First-principles data

Task: estimate the PBEsol+DMFT result for monoclinic NiAuTe4 in P2/m.
Answer: maximum PM-phase persistent d-shell moment 0.149 μB and largest instantaneous d-electron local moment 1.029 μB

Q: What does PBEsol+DMFT give for a Pt_{Fe} center (next to 3 Fe and 5 Si) in cubic Fe11Si5 in Pm-3m (substituted fraction x = 1/22)?
A: The maximum PM-phase persistent d-shell moment is 2.450 μB and the largest instantaneous d-electron local moment is 2.680 μB.

Task: estimate the PBEsol+DMFT result for the (110) surface of NaFeGe2O6 in C2/c (13.1 Å film) (remark: not the ground state).
Answer: maximum PM-phase persistent d-shell moment 4.729 μB and largest instantaneous d-electron local moment 4.754 μB

Task: estimate the PBEsol+DMFT result for a Ga_{Mn} center in hexagonal MnB2 (manganese diboride) in P6/mmm (substituted fraction x = 1/8) (remark: not the ground state).
Answer: maximum PM-phase persistent d-shell moment 1.786 μB and largest instantaneous d-electron local moment 2.458 μB

Task: estimate the PBEsol+DMFT result for an O_{F} center in trigonal RuAgF6 in P-31c (8.33% O-doped).
Answer: maximum PM-phase persistent d-shell moment 2.708 μB and largest instantaneous d-electron local moment 2.905 μB

Q: What does PBEsol+DMFT give for a Ni_{Mn} center in Heusler MnFe2Al (substituted fraction x = 1/8) (remark: not the ground state)?
A: The maximum PM-phase persistent d-shell moment is 2.326 μB and the largest instantaneous d-electron local moment is 2.793 μB.

Task: estimate the PBEsol+DMFT result for monoclinic CrRh5 in Cm.
Answer: maximum PM-phase persistent d-shell moment 0.627 μB, largest instantaneous d-electron local moment 2.223 μB and quasiparticle mass renormalization 1.297

Task: estimate the PBEsol+DMFT result for a W_{Mo} center (site 2 of 2) in orthorhombic VMo2TaS8 in Pmm2 (substituted fraction x = 1/4).
Answer: maximum PM-phase persistent d-shell moment 0.300 μB and largest instantaneous d-electron local moment 1.799 μB

Q: What does PBEsol+DMFT give for Si substituting for Al (site 3 of 3) in MnCo3Al2 in P-3m1 (1 in 12)?
A: The maximum PM-phase persistent d-shell moment is 3.325 μB and the largest instantaneous d-electron local moment is 3.528 μB.

Q: What does PBEsol+DMFT give for a V_{Pt}^0 center (4-fold site) in tetragonal Y2MnPt3Si4 in P-4m2 (cell size N_atoms = 30)?
A: The maximum PM-phase persistent d-shell moment is 2.659 μB and the largest instantaneous d-electron local moment is 3.035 μB.

Task: estimate the PBEsol+DMFT result for the (0001) surface of TaRh3 in P63/mmc (6.6 Å film).
Answer: maximum PM-phase persistent d-shell moment 0.138 μB, largest instantaneous d-electron local moment 1.282 μB and quasiparticle mass renormalization 1.178

Task: estimate the PBEsol+DMFT result for tetragonal Sc4TiSb5 in I4/mmm.
Answer: maximum PM-phase persistent d-shell moment 0.390 μB, largest instantaneous d-electron local moment 1.655 μB and quasiparticle mass renormalization 1.252

Task: estimate the PBEsol+DMFT result for triclinic GeCr2VSeS5 in P1.
Answer: maximum PM-phase persistent d-shell moment 3.006 μB and largest instantaneous d-electron local moment 3.264 μB

Task: estimate the PBEsol+DMFT result for the (100) surface of W4Mn in I4/m (6.9 Å film).
Answer: maximum PM-phase persistent d-shell moment 3.031 μB and largest instantaneous d-electron local moment 3.347 μB

Q: What does PBEsol+DMFT give for 2H-LiNbS2 in P6_3/mmc?
A: The maximum PM-phase persistent d-shell moment is 0.019 μB and the largest instantaneous d-electron local moment is 1.651 μB.

Q: What does PBEsol+DMFT give for orthorhombic MnFe8Pt3 in Cmmm (remark: not the ground state)?
A: The maximum PM-phase persistent d-shell moment is 3.223 μB and the largest instantaneous d-electron local moment is 3.480 μB.

Q: What does PBEsol+DMFT give for an ultrathin sheet of rhombohedral NbSn2S6 in R-3 (1L)?
A: The maximum PM-phase persistent d-shell moment is 0.210 μB, the largest instantaneous d-electron local moment is 1.655 μB and the quasiparticle mass renormalization is 1.125.

Task: estimate the PBEsol+DMFT result for a (11-20) film of V2IrC (about 7 Å thick (on the ordered crystal's own axes)).
Answer: maximum PM-phase persistent d-shell moment 0.344 μB, largest instantaneous d-electron local moment 1.869 μB and quasiparticle mass renormalization 1.215

Task: estimate the PBEsol+DMFT result for V6GaNi in Pm-3.
Answer: maximum PM-phase persistent d-shell moment 0.403 μB, largest instantaneous d-electron local moment 1.925 μB and quasiparticle mass renormalization 1.436

Task: estimate the PBEsol+DMFT result for tetragonal Y5NiSe4 in I4/m.
Answer: maximum PM-phase persistent d-shell moment 0.041 μB, largest instantaneous d-electron local moment 1.026 μB and quasiparticle mass renormalization 1.020

Task: estimate the PBEsol+DMFT result for tetragonal VNbW2O10 in P4mm.
Answer: maximum PM-phase persistent d-shell moment 0.819 μB and largest instantaneous d-electron local moment 1.575 μB

Q: What does PBEsol+DMFT give for rhombohedral Sc4IrNi2 in R-3m?
A: The maximum PM-phase persistent d-shell moment is 0.030 μB and the largest instantaneous d-electron local moment is 1.016 μB.

Q: What does PBEsol+DMFT give for cubic CaCu6O8 in Fm-3m?
A: The maximum PM-phase persistent d-shell moment is 0.377 μB and the largest instantaneous d-electron local moment is 0.881 μB.

Task: estimate the PBEsol+DMFT result for the (110) surface of tetragonal Co2CuAl3 in P4/mmm (6.0 Å slab).
Answer: maximum PM-phase persistent d-shell moment 0.434 μB, largest instantaneous d-electron local moment 1.408 μB and quasiparticle mass renormalization 1.629